With HSE06, we obtain for a 2D sheet of NbMo2Se4Te2 (remark: doubtful: the cell's symmetry or starting geometry may have kept it from a lower structure) a DOS within ~0.4 eV of E_F of 0.304 states/eV per atom.
Calculations on a sheet of TaMoS3Te [P2/m] (2 layers) with r2SCAN+rVV10 yield a DOS within ~0.2 eV of E_F of 0.488 states/eV per atom.
Calculations on the (100) surface of TaCoNi [I4mm] (4.7 Å film) with LDA (remark: doubtful: it includes the strain energy of another functional's geometry) yield an E_surf of 3.6 J m-2.
With HSE06, we obtain for neutral He at an interstitial site in fluorite-type barium fluoride (24 atoms/cell) a largest atomic shift in the host crystal of 0.013 Å.
Calculations on monoclinic LuHOSe [P21/m, monoclinic] with MACE-MPA-0+D3(BJ) (machine-learned potential) yield a volume per atom of 15 Å3/atom.
Calculations on the (110) surface of Cs2Pt2NiSe4 [Fmmm] (5.7 Å film) with GGA-PBEsol yield an E_vac − E_CBM of 3.7 eV.
With HSE06, we obtain for the (001) surface of orthorhombic silver trifluoride (AgF3) [Pnma, orthorhombic] (8.4 Å thick film) an ionisation energy of 9.5 eV.
Calculations on trigonal MgAgCl3 [P-31m, trigonal] with GGA-PBEsol yield a volume per atom of 22 Å3/atom.
With LDA, we obtain for the tetragonal Co2Ni(100) surface [I4/mmm, tetragonal] (6.1 Å thick film) a DOS within ~0.2 eV of E_F of 1.201 states/eV per atom, an electron spin polarization in an energy window around E_F of -70.63 % and a maximum local spin moment of 1.806 μB.
With PET-OMat-S (machine-learned potential), we obtain for rhombohedral BaRhAg2In4 [R-3m, rhombohedral] a Hill-averaged shear modulus G_H of 18.03 GPa, a Young's modulus E in the Hill approximation of 48.40 GPa, an elastic stiffness c11 of 95.22 GPa, an elastic stiffness c12 of 48.39 GPa, an elastic stiffness c13 of 33.75 GPa and an elastic stiffness c33 of 58.32 GPa.
With PET-MAD-S 1.6 (machine-learned potential), we obtain for In substituting for Ga (site 1 of 2) in Ga2AlAs3 [C2221] (1 in 8) a substitution energy of 0.3 eV.
Calculations on the orthorhombic HfAs(110) surface [Cmcm, orthorhombic] (10.0 Å thick film) with r²SCAN yield an average distance from each atom to its closest neighbor of 2.637 Å, a distance between the top and bottom atomic planes of the slab of 10.02 Å and a shortest interatomic distance d_min of 2.567 Å.